Computed values

With r²SCAN, we obtain for a substitutional C impurity at the O site next to a H interstitial in alpha-aluminum oxide (total spin moment of 0 μB in the +3 charge state and 1 μB in the +2 charge state, with a metastable structure in the +2 charge state) (remark: it has rearranged away from the named sites; one charge is never the lowest (negative U); one vibration describes it poorly; such barriers missed their lab check, and real ones can be far lower) a hole capture barrier E<sub>b</sub> (classical, CCD, initial charge state q = +2) of 0.20 eV and a hole capture barrier from Marcus theory (initial charge state +2) of 0.19 eV.

Calculations on substitutional Sn next to a F interstitial in silicon (Si) (total spin moment of 1 μB in the 0 charge state and 0 μB in the -1 charge state, with a metastable structure in the 0 charge state) with HISS (remark: one charge is never the lowest (negative U); such barriers missed their lab check, and real ones can be far lower) yield a classical electron trapping barrier from configuration-coordinate potential energy curves, defect charge 0 before capture of 0.81 eV, a ΔE<sub>b</sub> for e⁻ capture (Marcus), initial charge state 0 of 0.64 eV and a hole capture barrier from Marcus theory (initial charge state -1) of 0.04 eV.

With DD-r²SCAN, we obtain for a substitutional Sc impurity at the Si site next to a C self-interstitial in 4H-silicon carbide in P6<sub>3</sub>mc (at the k site of the Si sublattice, magnetization 1 μB (charge state 0) and 0 μB (charge state -1), metastable geometry in charge state -1) (remark: such barriers missed their lab check, and real ones can be far lower) a classical electron trapping barrier from configuration-coordinate potential energy curves, defect charge 0 before capture of 0.25 eV, a ΔE<sub>b</sub> for e⁻ capture (Marcus), initial charge state 0 of 0.21 eV and a hole capture barrier from Marcus theory (initial charge state -1) of 1.15 eV.

Calculations on a substitutional Cr impurity at the Ti site in rutile titania in P4<sub>2</sub>/mnm (total spin moment of 1 μB in the +1 charge state and 2 μB in the 0 charge state) with DD-r²SCAN (remark: a lower electronic state was found; depends on the cell's size; such barriers missed their lab check, and real ones can be far lower) yield a classical electron trapping barrier from configuration-coordinate potential energy curves, defect charge +1 before capture of 0.72 eV and a ΔE<sub>b</sub> for e⁻ capture (Marcus), initial charge state +1 of 0.69 eV.